DFT results

formula	symmetry	case	method	separation of atomic planes 1 and 2 from the top after relaxation [Å]	separation of atomic planes 2 and 3 from the top after relaxation [Å]	separation of atomic planes 3 and 4 from the top after relaxation [Å]
tungsten carbide (WC)	P-6m2, hexagonal	freestanding 1.28-nm-thick (0001)-oriented thin film, 9 atomic layers thick, W-terminated top and bottom, top side covered with 6.8 ordered H adatoms per nm²	r2SCAN meta-GGA	1.358	1.443	1.408